First-principles data

Q: What does r²SCAN ΔSCF give for a boron–bismuth defect pair (B(Si)–Bi(Si)) in diamond cubic elemental silicon (charge 0, atom: Bi with 1 B at 2.40 Å and 3 Si at 2.64 Å, part of the defect) (remark: such values missed their lab check, which had only other elements; one k-point can split like atoms by about 0.3 eV; the frozen core may make Bi's shifts too large)?
A: The core-level Bi 4f binding-energy shift (relative to Bi on Si's site at charge +1) is -0.40 eV, the initial-state part of the Bi 4f shift (relative to Bi on Si's site at charge +1) is -0.41 eV and the final-state (screening) part of the Bi 4f shift (relative to Bi on Si's site at charge +1) is 0.01 eV.